Simulation summary

F solute atom at the [11̄0]-axis Σ11 symmetric tilt CSL boundary on the (113) plane of fcc Rh, substituting for Rh 1.6 Å from the boundary plane, one solute atom per 0.84 nm² by DFT (r2SCAN) (remark: this method missed its lab check) → energy of the segregated solute minus that of the solute on a substitutional site in bulk Rh -0.14 eV